{"formula": "amorphous InGaZnO4 with a low mass density of 4.75 g cm⁻³", "case": "O atom (neighbours Ga at 1.80 Å (which has 4 O), Zn at 1.90 Å (4 O), Zn at 2.01 Å (4 O); 1.72 Å from the defect) at an O vacancy (charge +2; the missing O was bonded to 1 In, 1 Ga and 1 Zn; nearest metals Zn at 1.7 Å, In at 2.3 Å, Ga at 2.3 Å, Ga at 3.3 Å and Zn at 3.5 Å)", "xc": "LAK ΔSCF on r2SCAN geometries", "remark": "not checked against measurements; a learned potential made the glass; without the cell's charged background, about 0.2 eV higher per unit of positive charge", "XPS chemical shift ΔEb of the O 1s level relative to its mean in the defect-free film [eV]": 0.72}